Simulation summary

| Crystal | Space group | Functional | Quadrupole coupling size (Sb) [MHz] | Highest NQR line (Sb) [MHz] | Field gradient Vzz (Te) [×10²¹ V/m²] | Field gradient's asymmetry (Te) |
|---|---|---|---|---|---|---|
| CrSbTe | P213, #198 | r2SCAN meta-GGA | 619 | 186 | 27.8 | 0.00 |